Simulation summary

Benzotriazole adsorbed on bare Ru(0001) surface (in-plane cell area 1.01 nm²) was studied in transition-state theory on optB88-vdW//r2SCAN+rVV10 (remark: not checked against measurements), where its E_a(molecular desorption, 250 °C) in the Arrhenius rate law equals 2.49 eV, its log10 k_des (k_des in s⁻¹) for desorption of the intact molecule at 150 °C equals -10.3, its log10 k_des (k_des in s⁻¹) for desorption of the intact molecule at 250 °C equals -4.6, its log10 k_des (k_des in s⁻¹) for desorption of the intact molecule at 350 °C equals -0.8 and its log10 k_des (k_des in s⁻¹) for desorption of the intact molecule at 450 °C equals 2.0.
Within HSE06 + Boltzmann transport with a constant mean free path, Ni3ZnB2 in C2/m (relaxed using the r2SCAN functional, b the shortest axis and a the longest) (remark: the same calculation in r2SCAN missed its lab check) is found to have a single-band carrier concentration at 295 K from the absolute value of the mean R_H of 23.5 ×10²² cm⁻³ and a μ_H(295 K) per nm of mean free path of 0.179 cm²/Vs.
Within rev-vdW-DF2, hafnium diphosphide in Pnma is found to have a minimum Hf-P distance of 2.671 angstrom and a d_min(P-P) of 2.368 angstrom.
Within rev-vdW-DF2, *CH2C(C)OH → *CHC(C)OH + *H over Rh(211) is found to have a C-H separation at the saddle point for the dissociating bond of 1.56 angstrom, an absolute value of the transition-state imaginary frequency, frozen slab of 822 cm⁻¹, a net Bader charge of the adsorbate at the transition state of -0.39 e and a zero-point vibrational energy correction to the forward reaction barrier of -0.13 eV.